Simulation summary

Formula; Symmetry; System; Method; Result
hexagonal PuNi5; P6/mmm; point defect Au_{Ni} (6-fold site), 1/30 substitution; PBEsol; "density of states N(E) averaged over approximately EF ± 0.4 eV 1.900 states/eV per atom; spin polarization near the Fermi level 71.56 %; total spin magnetic moment of the cell 18.92 μB; largest local magnetic moment (spin contribution) 4.453 μB"
monoclinic TaNb2C3; C2/m; point defect P_{C} (site 1 of 2), 1/18 substitution; HISS; density of states N(E) averaged over approximately EF ± 0.4 eV 0.263 states/eV per atom
ZrNi2Si2; I4/mmm; Cr substituting for Zr, 1 in 5; vdW-DF2; "density of states N(E) averaged over approximately EF ± 0.4 eV 0.601 states/eV per atom; spin polarization near the Fermi level 0.61 %; total spin magnetic moment of the cell 2.132 μB; largest local magnetic moment (spin contribution) 2.813 μB"
monoclinic TiAu9; C2/m; point defect Pd_{Au} (site 2 of 5), 1/27 substitution; GAM; density of states N(E) averaged over approximately EF ± 0.4 eV 0.485 states/eV per atom
hexagonal V4SnC2Se; P-6m2; point defect P_{C}, 1/8 substitution; r2SCAN; density of states N(E) averaged over approximately EF ± 0.4 eV 0.686 states/eV per atom
orthorhombic Fe6CoPd5; Immm; -; PBEsol; "density of states N(E) averaged over approximately EF ± 0.4 eV 0.806 states/eV per atom; spin polarization near the Fermi level -52.84 %; GH 84.83 GPa; VRH-averaged elastic modulus E 222.8 GPa; largest local magnetic moment (spin contribution) 2.897 μB; Poisson's ratio (Voigt–Reuss–Hill average) 0.313"
tetragonal IrO2; P4_2/mnm; vanadium-on-Ir substitution, 1/8 substitution; r²SCAN+rVV10; "density of states N(E) averaged over approximately EF ± 0.4 eV 0.425 states/eV per atom; spin polarization near the Fermi level 6.48 %; largest local magnetic moment (spin contribution) 1.007 μB"
orthorhombic Nb13Au3; Pmmm; point defect Au_{Nb}× (site 3 of 6), 32-atom supercell; HSE06; density of states N(E) averaged over approximately EF ± 0.4 eV 0.776 states/eV per atom
MnPd14Ga; P4/mmm; Zn substituting for Pd (site 2 of 5), 1 in 28; AM05; "density of states N(E) averaged over approximately EF ± 0.4 eV 1.092 states/eV per atom; spin polarization near the Fermi level 0.10 %; largest local magnetic moment (spin contribution) 3.820 μB"
tetragonal MgIn5Se8; I-4m2; point defect V_{In}× (6-fold site), 28-atom supercell; HSE06; density of states N(E) averaged over approximately EF ± 0.4 eV 0.376 states/eV per atom
La2IrPt3Ga4; C222; Si substituting for Ga (site 3 of 3), 1 in 12; HSE06; density of states N(E) averaged over approximately EF ± 0.4 eV 0.441 states/eV per atom
tetragonal LaScRhSi2; I-4m2; point defect Al_{Si}, 1/10 substitution; vdW-DF-cx; density of states N(E) averaged over approximately EF ± 0.4 eV 0.447 states/eV per atom
orthorhombic Sr2Ag4SnGe3; C222; point defect Pd_{Ag} (site 1 of 3), 1/12 substitution; r²SCAN+rVV10+SOC; density of states N(E) averaged over approximately EF ± 0.4 eV 0.408 states/eV per atom
trigonal Sr3NbTi2O9; P-3m1; point defect Cl_{O} (next to 2 Ti), 1/27 substitution; BLYP; density of states N(E) averaged over approximately EF ± 0.4 eV 0.217 states/eV per atom
RuRh3; Pm-3m; neutral Rh vacancy, 32-atom cell; HSEsol; density of states N(E) averaged over approximately EF ± 0.4 eV 0.938 states/eV per atom
Sc6RhTe2; P31m; neutral Rh-on-Sc antisite (14-fold site), 27-atom cell; WC; density of states N(E) averaged over approximately EF ± 0.4 eV 0.950 states/eV per atom